Calculated properties

rev-vdW-DF2//r²SCAN+rVV10 predicts that Cu(110) + 16.7 Br/nm² (adsorbed on the bare surface) (cell area 0.72 nm²) (remark: a rebuilt layer, which a real surface needn't reach; r2SCAN+rVV10 missed its lab check on level shifts) has a work function of 5.95 eV and a change in work function from the unmodified surface of 1.22 eV.